Simulation summary

orthorhombic Cu2CdPbS2Te2 in #42, at 2 gigapascals by HSE06 -> cell volume per atom 25.5 A^3/atom